Simulation summary

r²SCAN with spin-orbit coupling run on Na2PtI6 (Fm-3m) finished: ΔE_valley (VBM, r2SCAN) = 0.000 meV
r2SCAN run on ReNiRu2 (Cmcm) finished: volume per atom = 13.0 Å3/atom
r²SCAN+D4 run on Bi4SI2 (C2/m) finished: calculated bandgap energy = 0.23 eV
HSE06 run on CuMgVO4 (Cmcm) finished: calculated smallest direct band-gap energy Eg,dir = 2.82 eV
HSE06 run on Rb2TlSn3F9 (P3c1) finished: calculated bandgap energy = 4.45 eV
r²SCAN+rVV10 run on KGeBrF2 (Cmcm) finished: calculated smallest direct band-gap energy Eg,dir = 3.98 eV
r2SCAN run on Li3RhH4 (Pmmm) finished: volume per atom = 7.9 Å3/atom
r²SCAN+rVV10 run on Be2B3P7O24 (C222) finished: ρ_calc = 2.18 g/cc, E_hull (compound itself excluded from the hull) = 39 meV atom⁻¹, cohesive energy of the solid = 5.82 eV per atom
PBEsol run on ZrSi2 (zirconium disilicide) (Cmcm) finished: ΔEf = -0.76 eV per atom [experiment: formation enthalpy -159.4 kJ/mol (orthorhombic, 298 K)]
r²SCAN+rVV10 with independent particles and HSE06's gap, where absorption reaches 1 per μm run on K2PdCl4 (potassium tetrachloropalladate) (P4/mmm) (remark: by direct transitions alone, 1.49 eV above the indirect gap) finished: optical absorption edge taken at α = 1 μm⁻¹ = 4.58 eV
an optimally tuned hybrid (PBE-based) run on LaN (R3m) finished: tuned short-range exact-exchange mixing parameter = 10.8 %, mean-square spread of the Wannier orbital chosen for optimal tuning = 2.70 Å²
r2SCAN run on ThRu2B2C (I4/mmm) finished: volume per atom = 12.8 Å3/atom